Computed values

Crystal & Space group & Case & Theory & Remark & Result \\
\hline
Fe12B5Si & Immm & - & r2SCAN meta-GGA & doubtful: the cell's symmetry or starting geometry may have kept it from a lower structure & density of states within about 0.4 eV of the Fermi level 0.577 states/eV per atom; spin polarisation near the Fermi level -38.36 %; largest spin moment on one atom 2.687 μB \\
tetragonal RhZr2Mg & P4mm, tetragonal & neutral zirconium-site vacancy (V_Zr) (4-fold site), supercell of 32 atoms & r2SCAN meta-GGA & - & density of states within about 0.4 eV of the Fermi level 0.716 states/eV per atom \\
monoclinic MoTa4S3Se7 & Cm, monoclinic & phosphorus-on-sulfur substitution (P_S) (site 3 of 3), site fraction 1/9 & rVV10 & - & density of states within about 0.4 eV of the Fermi level 0.565 states/eV per atom \\
monoclinic Ti3B4 & C2/m, monoclinic & aluminum-on-boron substitution (Al_B) (3-fold site), site fraction 1/20 & r2SCAN meta-GGA & - & density of states within about 0.4 eV of the Fermi level 0.361 states/eV per atom \\
Hf4Ru & P-1 & - & r2SCAN meta-GGA & - & density of states within about 0.4 eV of the Fermi level 0.955 states/eV per atom \\
monoclinic PdCaAs2 & P21/m, monoclinic & phosphorus-on-arsenic substitution (P_As) (4-fold site), site fraction 1/16 & HSE06 hybrid DFT & - & density of states within about 0.4 eV of the Fermi level 0.286 states/eV per atom \\
tetragonal Rh2Mg2Si & P4/mbm, tetragonal & neutral interstitial carbon (C_i), supercell of 40 atoms & DFT (PBEsol) & - & density of states within about 0.4 eV of the Fermi level 0.313 states/eV per atom \\
ScPtPdNi & Pmmm & neutral Ni-on-Sc antisite, 32-atom cell & DFT (PBEsol) & - & density of states within about 0.4 eV of the Fermi level 0.936 states/eV per atom; spin polarisation near the Fermi level -24.12 %; net spin moment of the cell 4.394 μB; largest spin moment on one atom 0.732 μB \\
rhombohedral Sn6Ag12Au & R-3, rhombohedral & - & DFT (PBEsol) & - & density of states within about 0.4 eV of the Fermi level 0.308 states/eV per atom \\
monoclinic SnHf4Se9Te & Cm, monoclinic & neutral selenium-site vacancy (V_Se) (site 9 of 9), supercell of 30 atoms & rVV10 & - & density of states within about 0.4 eV of the Fermi level 0.180 states/eV per atom \\
trigonal Al4Cu2AgIr & P3m1, trigonal & - & HSE06 hybrid DFT & - & density of states within about 0.4 eV of the Fermi level 0.191 states/eV per atom \\
tetragonal Fe3RuSr4O12 & P4/mmm, tetragonal & - & HSE06 hybrid DFT & doubtful: the cells may be in different spin or electronic states, so their differences needn't come from the stated change & density of states within about 0.4 eV of the Fermi level 0.027 states/eV per atom; spin polarisation near the Fermi level 59.91 %; largest spin moment on one atom 4.048 μB \\